{"compound": "Co2Ge", "space_group": "I4/mmm", "method": "r²SCAN", "density [g/cm³]": 8.93, "cohesive energy [eV/atom]": 4.35, "states at Fermi level [per eV per atom]": 0.686, "experiment": "Co2Ge (hexagonal, P63/mmc): density = 8.91 g/cm³ (theoretical)"}
{"compound": "AlSF", "space_group": "P6̄m2, No. 187", "method": "r²SCAN", "density [g/cm³]": 2.57, "energy above competing phases [meV/atom]": 231, "cohesive energy [eV/atom]": 4.65}
{"compound": "Zn₂CuSr₃Si₃", "space_group": "Cmcm, No. 63", "method": "LDA", "density [g/cm³]": 4.55, "energy above competing phases [meV/atom]": 4, "states at Fermi level [per eV per atom]": 0.22}
{"compound": "Y₂NaPS₂", "space_group": "P3̄m1, No. 164", "method": "r²SCAN", "density [g/cm³]": 3.60, "energy above competing phases [meV/atom]": 6, "cohesive energy [eV/atom]": 5.16}
{"compound": "Ir₄Mn", "space_group": "I4/m, No. 87", "method": "r²SCAN", "density [g/cm³]": 19.52, "energy above competing phases [meV/atom]": 17, "cohesive energy [eV/atom]": 6.54, "states at Fermi level [per eV per atom]": 0.77}
{"compound": "ThCeO₄", "space_group": "R3̄m, No. 166", "method": "r²SCAN", "density [g/cm³]": 8.60, "energy above competing phases [meV/atom]": 7, "cohesive energy [eV/atom]": 7.50}
{"compound": "Pt₄BaLi₈", "space_group": "I4/mmm, No. 139", "method": "r²SCAN", "density [g/cm³]": 7.42, "energy above competing phases [meV/atom]": 6, "cohesive energy [eV/atom]": 3.40, "states at Fermi level [per eV per atom]": 0.30}
{"compound": "BaO", "space_group": "P63/mmc", "method": "r2SCAN+rVV10", "density [g/cm³]": 5.19, "energy above competing phases [meV/atom]": 69, "cohesive energy [eV/atom]": 5.30, "experiment": "BaO (Fm-3m): density = 5.992 g/cm³, cohesive energy = 983 kJ/mol (298.15 K, enthalpy of atomisation at 298 K)"}
{"compound": "Al₅Co₄Si", "space_group": "C2/m, No. 12", "method": "r²SCAN", "density [g/cm³]": 5.11, "energy above competing phases [meV/atom]": 99, "cohesive energy [eV/atom]": 4.53, "states at Fermi level [per eV per atom]": 0.54}
{"compound": "Na2AsSe2S", "space_group": "C2/m", "method": "r2SCAN+rVV10", "density [g/cm³]": 3.38, "energy above competing phases [meV/atom]": 33, "cohesive energy [eV/atom]": 3.08}
{"compound": "HfSi₂O₆", "space_group": "C2/c, No. 15", "method": "r²SCAN", "density [g/cm³]": 4.82, "energy above competing phases [meV/atom]": 50, "cohesive energy [eV/atom]": 6.90}
{"compound": "ZrSc₂N₂", "space_group": "P3̄m1, No. 164", "method": "r2SCAN+rVV10", "density [g/cm³]": 4.86, "energy above competing phases [meV/atom]": 62, "cohesive energy [eV/atom]": 6.54, "states at Fermi level [per eV per atom]": 0.30}